| Crystal | Space group | Case | Theory | Remark | Magnesium-25 quadrupole coupling constant eQV_zz/h [MHz] | Integrated spin magnetization in the atom's Voronoi volume [electrons] |
|---|---|---|---|---|---|---|
| B1 MgO | - | interstitial hydrogen atom adjacent to aluminum at the magnesium position (Hᵢ–Al_Mg), charge +1, spin 1/2, about Cs symmetry, nucleus: Mg with 1 H at 1.91 Å and 6 O at 2.08 to 2.18 Å, 1.91 Å from the atom with the most spin | PBEsol on HSE06 geometries | this charge is never the stable one | -0.77 | -0.001 |
| ordered Hf₀.₅Zr₀.₅O₂ | Pc, no. 7 | yttrium at the hafnium position adjacent to magnesium at the hafnium position (Y_Hf–Mg_Hf), polar orthorhombic phase, Hf and Zr in alternate (001) planes, charge 0, spin 1/2, about C1 symmetry, nucleus: Mg with 6 O at 1.98 to 2.32 Å, part of the defect, 3.04 Å from the atom with the most spin | DD-PBE0 on HSE06 geometries | a lower, rearranged state exists | 9.42 | 0.001 |
| alpha-Al2O3 | R-3c | C on O's site next to Mg on Al's site, charge 0, spin 1/2, about C1 symmetry, nucleus: Mg with 5 O at 1.94 to 2.17 Å, part of the defect, 2.44 Å from the atom with the most spin | DD-PBE0 on HSE06 geometries | - | 7.70 | 0.029 |